DFT results

The etch step (*Ge)(*GeH)2GeH + H(g) → Ge-H-Ge, with the radical bridging the two atoms whose bond has parted (H• breaking the Ge-Ge chain bond) on Ge(110) with a single hydrogen atom chemisorbed on each first-layer germanium atom (simulation box with 1.36 nm² in-plane area) was studied in r²SCAN+rVV10, where its outward dipole difference per cell, μ$_{final}$ − μ$_{initial}$, between the surfaces after and before the step, with any gaseous product desorbed equals -0.01 e Å.
Within r²SCAN+rVV10, the etch step (*O)2SiF2 + HF(g) + MeOH(g) → (*O)SiF3 + *OH + CH3OH(g) (HF breaking the Si-O back bond, with MeOH as the proton's relay) on α-quartz SiO$_2$(0001) slab at a geminal hydroxyl coverage of 9.7 OH/nm² (simulation box with 1.44 nm² in-plane area) is found to have an outward dipole difference per cell, μ$_{final}$ − μ$_{initial}$, between the surfaces after and before the step, with any gaseous product desorbed of 0.01 e Å.
Within r²SCAN+rVV10, the etch step (*Ge)(*Si)(*SiH)GeH + H2O2(g) → (*Ge)(*SiH)GeH(OH) + *Si(OH) (H2O2 breaking the Ge-Si back bond) on (100) surface of Si$_{0.5}$Ge$_{0.5}$ in the 2×1 reconstruction with one H at each end of every dimer (reacting Ge (pre-reaction bonds Ge–H 1.54, Ge–Si 2.40/2.46, Ge–Ge 2.44 Å), 2.40 Å bond broken, 1.22 nm² slab cell) (remark: one random arrangement of the alloy) is found to have an outward dipole difference per cell, μ$_{final}$ − μ$_{initial}$, between the surfaces after and before the step, with any gaseous product desorbed of 0.17 e Å.
Within r²SCAN+rVV10, the reaction Si(OEt)4 → Si(OEt)3* + OEt* (dissociative adsorption) on bare Si(100)-p(2×2) with asymmetric dimers (simulation box cross-sectional area: 1.18 nm2) is found to have an outward dipole change Δμ per cell (TS − initial surface) of 0.56 e Å, a Hirshfeld partial charge of the reacting O at the TS of -0.14 e and a change in the outward cell dipole on forming the adsorbed products, relative to the surface before the step of 0.80 e Å.